Simulation summary

free pair of neutral barium and lanthanum atoms, lowest state found, E(AB) − E(A) − E(B)
functional: scalar-relativistic CCSD(T)
remark: not checked against measurements; less sure, as one determinant describes the pair poorly
potential energy of interaction with the atoms 0.8 Å apart: 811.2 eV

an isolated pair of neutral Rh and W atoms, lowest electronic state found, relative to the separate atoms
functional: scalar-relativistic MP2
remark: not checked against measurements
potential energy of interaction with the atoms 0.4 Å apart: 7532.4 eV
potential energy of interaction with the atoms 0.45 Å apart: 5219.8 eV
potential energy of interaction with the atoms 0.5 Å apart: 3671.8 eV
potential energy of interaction with the atoms 0.6 Å apart: 1961.6 eV
potential energy of interaction with the atoms 0.7 Å apart: 1115.8 eV
potential energy of interaction with the atoms 0.8 Å apart: 645.8 eV

an isolated pair of neutral C and As atoms, lowest electronic state found, relative to the separate atoms
functional: scalar-relativistic CCSD(T)
remark: not checked against measurements
potential energy of interaction with the atoms 0.9 Å apart: 53.08 eV
potential energy of interaction with the atoms 1 Å apart: 30.99 eV
potential energy of interaction with the atoms 1.1 Å apart: 16.49 eV
potential energy of interaction with the atoms 1.2 Å apart: 7.239 eV
potential energy of interaction with the atoms 1.3 Å apart: 1.585 eV
potential energy of interaction with the atoms 1.4 Å apart: -1.670 eV

free pair of neutral molybdenum and iodine atoms, lowest state found, E(AB) − E(A) − E(B)
functional: scalar-relativistic CCSD(T)
remark: not checked against measurements
potential energy of interaction with the atoms 1.4 Å apart: 55.53 eV
potential energy of interaction with the atoms 1.5 Å apart: 36.62 eV
potential energy of interaction with the atoms 1.6 Å apart: 23.86 eV
potential energy of interaction with the atoms 1.8 Å apart: 9.098 eV
potential energy of interaction with the atoms 2 Å apart: 2.035 eV
potential energy of interaction with the atoms 2.2 Å apart: -1.167 eV

free pair of neutral helium and arsenic atoms, lowest state found, E(AB) − E(A) − E(B)
functional: scalar-relativistic LDA
remark: not checked against measurements
potential energy of interaction with the atoms 0.3 Å apart: 553.0 eV
potential energy of interaction with the atoms 0.35 Å apart: 383.4 eV
potential energy of interaction with the atoms 0.4 Å apart: 277.7 eV
potential energy of interaction with the atoms 0.45 Å apart: 207.5 eV
potential energy of interaction with the atoms 0.5 Å apart: 157.9 eV
potential energy of interaction with the atoms 0.6 Å apart: 93.16 eV

free pair of neutral phosphorus and sulfur atoms, lowest state found, E(AB) − E(A) − E(B)
functional: scalar-relativistic LDA
remark: not checked against measurements
potential energy of interaction with the atoms 0.4 Å apart: 1151.2 eV
potential energy of interaction with the atoms 0.45 Å apart: 834.6 eV
potential energy of interaction with the atoms 0.5 Å apart: 615.9 eV
potential energy of interaction with the atoms 0.6 Å apart: 356.8 eV
potential energy of interaction with the atoms 0.7 Å apart: 222.4 eV
potential energy of interaction with the atoms 0.8 Å apart: 146.2 eV

free pair of neutral nickel and lead atoms, lowest state found, E(AB) − E(A) − E(B)
functional: scalar-relativistic Hartree-Fock
remark: not checked against measurements
potential energy of interaction with the atoms 0.8 Å apart: 496.6 eV
potential energy of interaction with the atoms 0.9 Å apart: 309.0 eV

an isolated pair of neutral Be and Pt atoms, lowest electronic state found, relative to the separate atoms
functional: scalar-relativistic Hartree-Fock
remark: not checked against measurements
potential energy of interaction with the atoms 0.15 Å apart: 9050.7 eV
potential energy of interaction with the atoms 0.2 Å apart: 4993.9 eV
potential energy of interaction with the atoms 0.25 Å apart: 3058.9 eV
potential energy of interaction with the atoms 0.3 Å apart: 2011.0 eV
potential energy of interaction with the atoms 0.35 Å apart: 1372.7 eV
potential energy of interaction with the atoms 0.4 Å apart: 959.0 eV

free pair of neutral tellurium and iodine atoms, lowest state found, E(AB) − E(A) − E(B)
functional: scalar-relativistic r2SCAN
remark: not checked against measurements
potential energy of interaction with the atoms 0.35 Å apart: 9914.1 eV
potential energy of interaction with the atoms 0.4 Å apart: 6960.6 eV
potential energy of interaction with the atoms 0.45 Å apart: 5017.2 eV
potential energy of interaction with the atoms 0.5 Å apart: 3709.0 eV
potential energy of interaction with the atoms 0.6 Å apart: 2081.0 eV
potential energy of interaction with the atoms 0.7 Å apart: 1239.0 eV

free pair of neutral hydrogen and tantalum atoms, lowest state found, E(AB) − E(A) − E(B)
functional: scalar-relativistic ωB97M-V
remark: not checked against measurements
potential energy of interaction with the atoms 0.3 Å apart: 492.7 eV
potential energy of interaction with the atoms 0.35 Å apart: 337.5 eV
potential energy of interaction with the atoms 0.4 Å apart: 239.5 eV

an isolated pair of neutral Ne and P atoms, lowest electronic state found, relative to the separate atoms
functional: scalar-relativistic r2SCAN
remark: not checked against measurements
potential energy of interaction with the atoms 0.8 Å apart: 87.01 eV
potential energy of interaction with the atoms 0.9 Å apart: 51.91 eV
potential energy of interaction with the atoms 1 Å apart: 32.01 eV
potential energy of interaction with the atoms 1.1 Å apart: 20.46 eV
potential energy of interaction with the atoms 1.2 Å apart: 13.60 eV
potential energy of interaction with the atoms 1.3 Å apart: 9.416 eV

free pair of neutral nitrogen and titanium atoms, lowest state found, E(AB) − E(A) − E(B)
functional: scalar-relativistic CCSD(T)
remark: not checked against measurements
potential energy of interaction with the atoms 0.1 Å apart: 11204.0 eV
potential energy of interaction with the atoms 0.125 Å apart: 7851.8 eV
potential energy of interaction with the atoms 0.15 Å apart: 5771.4 eV
potential energy of interaction with the atoms 0.2 Å apart: 3369.9 eV
potential energy of interaction with the atoms 0.25 Å apart: 2102.2 eV
potential energy of interaction with the atoms 0.3 Å apart: 1387.7 eV